Simulation summary

r²SCAN gives SrP4O11 (space group P2, no. 3) a total magnetic moment per atom of 0.00 Bohr magnetons per atom.
GGA-PBE gives neodymium tantalum sulfide (NdTa3S6) (space group R32, no. 155) (remark: 4f moments left out) a total magnetic moment per atom of 0.00 Bohr magnetons per atom.
r2SCAN+rVV10 predicts that yttrium tin fluoride (YSnF7) (space group P2_1, no. 4) has a total magnetic moment per atom of 0.00 Bohr magnetons per atom.
GGA-PBE predicts that Ag3SrNb3O10 (space group Fmm2) has a total magnetic moment per atom of 0.00 Bohr magnetons per atom.
r²SCAN gives gold phosphide (AuP) (space group Imma, no. 74) a total magnetic moment per atom of 0.00 Bohr magnetons per atom.
r²SCAN gives calcium rhodium boride (Ca2Rh6B3) (space group P-6m2, no. 187) a total magnetic moment per atom of 0.00 Bohr magnetons per atom.
r²SCAN gives molybdenum manganese cobalt arsenide (MoMn2Co3As3) (space group Imm2, no. 44) a total magnetic moment per atom of 0.89 Bohr magnetons per atom.
r2SCAN+U+rVV10 predicts that vanadium molybdenum chloride (V2MoCl6) (space group C2/c, no. 15) has a total magnetic moment per atom of 0.00 Bohr magnetons per atom.
GGA-PBE gives V4B5C (space group Cmcm) a total magnetic moment per atom of 0.00 Bohr magnetons per atom.
r²SCAN gives intermetallic MoNi5Be2 (space group I4/mmm, no. 139) a total magnetic moment per atom of 0.00 Bohr magnetons per atom.
r2SCAN+rVV10 predicts that LuBiCl6 (space group C2) has a total magnetic moment per atom of 0.00 Bohr magnetons per atom.
optB86b-vdW gives lead tin sulfide (PbSnS2) (space group Pmn2_1, no. 31) a total magnetic moment per atom of 0.00 Bohr magnetons per atom.
HSE gives potassium molybdenum bromide (KMo2Br7) (space group Fmm2, no. 42) a total magnetic moment per atom of 0.00 Bohr magnetons per atom.
revPBE+D3 predicts that C5H4OS2 (space group P2_1, no. 4) has a total magnetic moment per atom of 0.00 Bohr magnetons per atom.
r²SCAN gives LuHf2TaO8 (space group P2) a total magnetic moment per atom of 0.00 Bohr magnetons per atom.
r2SCAN+U gives cobalt chromium oxide (CoCr5O9) (space group P-3, no. 147) (remark: the magnetic order is undecided) a total magnetic moment per atom of 0.00 Bohr magnetons per atom.
r²SCAN gives ScAsS (space group P4/nmm, no. 129) a total magnetic moment per atom of 0.00 Bohr magnetons per atom.
r²SCAN gives cesium zirconium molybdenum oxide (Cs2ZrMo3O12) (space group R32, no. 155) a total magnetic moment per atom of 0.00 Bohr magnetons per atom.
r2SCAN+rVV10 predicts that CrO2Cl2 (space group P2_1, no. 4) has a total magnetic moment per atom of 0.00 Bohr magnetons per atom.
r²SCAN gives SrGaSi (space group P-6m2) a total magnetic moment per atom of 0.00 Bohr magnetons per atom.
r²SCAN gives KLuHgTe3 (space group Cmcm) a total magnetic moment per atom of 0.00 Bohr magnetons per atom.
r²SCAN predicts that europium platinum hydride (EuPt2H6) (space group P4/mmm, no. 123) has a total magnetic moment per atom of 0.00 Bohr magnetons per atom.
HSEsol gives silver mercury indium telluride (AgHg2InTe4) (space group I-4, no. 82) a total magnetic moment per atom of 0.00 Bohr magnetons per atom.
r²SCAN gives molybdenum manganese boride (Mo2MnB4) (space group Immm, no. 71) a total magnetic moment per atom of 0.00 Bohr magnetons per atom.
HSE predicts that cesium lead tin iodide (Cs2PbSnI6) (space group P-3m1, no. 164) has a total magnetic moment per atom of 0.00 Bohr magnetons per atom.
r²SCAN gives Zr3Re3Si2B (space group P-62m, no. 189) a total magnetic moment per atom of 0.00 Bohr magnetons per atom.
r2SCAN+rVV10 gives KH4Cl5 (space group P4/nbm, no. 125) a total magnetic moment per atom of 0.00 Bohr magnetons per atom.
r2SCAN+rVV10 gives Ba2CrSbO6 (space group Fm-3m, no. 225) a total magnetic moment per atom of 0.00 Bohr magnetons per atom.
r²SCAN predicts that radium barium lead oxide (RaBaPbO4) (space group P4/mmm, no. 123) has a total magnetic moment per atom of 0.00 Bohr magnetons per atom.
GGA-PBE gives intermetallic TbZn2 (space group Imma, no. 74) (remark: 4f moments left out) a total magnetic moment per atom of 0.00 Bohr magnetons per atom.
GGA-PBE predicts that Li4BaTe3 (space group R-3m) has a total magnetic moment per atom of 0.00 Bohr magnetons per atom.
r²SCAN gives intermetallic BaIn2 (space group Imma, no. 74) a total magnetic moment per atom of 0.00 Bohr magnetons per atom.